Calculated properties

The initial uptake of RuO4 with no inhibitor on bare Ru(0001) versus α-cristobalite SiO2(101) with 4.9 NH2 per nm² (precursor partial pressure 10 Pa) was studied in transition-state theory on r²SCAN+rVV10 (no better than guessing on published processes) (remark: this method missed its lab check on sticking probabilities; first steps on ideal surfaces, not a film's selectivity; the limits are for a further step that takes 1 s or no time; the slab has a lower form; this approach missed its lab check on selectivity; uptake on Ru(0001) may be too high), where its lower limit of log10 of the uptake rate on Ru(0001) over that on aminated cristobalite (150 °C) equals 14.5, its lower limit of log10 of the uptake rate on Ru(0001) over that on aminated cristobalite (250 °C) equals 12.4, its lower limit of log10 of the uptake rate on Ru(0001) over that on aminated cristobalite (350 °C) equals 10.9, its upper limit of log10 of the uptake rate on Ru(0001) over that on aminated cristobalite (150 °C) equals 21.9, its upper limit of log10 of the uptake rate on Ru(0001) over that on aminated cristobalite (250 °C) equals 21.0 and its upper limit of log10 of the uptake rate on Ru(0001) over that on aminated cristobalite (350 °C) equals 20.3.